Ca5GeSb2 in Pnma
functional: r²SCAN+SOC
r2SCAN-calculated gap including spin-orbit effects: 0.50 eV

K3NaP2O6F2 in P-3m1
functional: r²SCAN+SOC
r2SCAN-calculated gap including spin-orbit effects: 5.44 eV